We ran DFT (PBEsol) on Si diffusion along the Σ19 (116)[1-10] symmetric tilt grain boundary in bcc Mo (remark: the same calculation in r2SCAN missed its lab check) and found that its diffusion barrier of the Si_MoV_Mo pair along [1$\bar{1}$0] is 1.16 eV and its Si interstitial(cy) migration barrier along [1$\bar{1}$0] is 1.19 eV.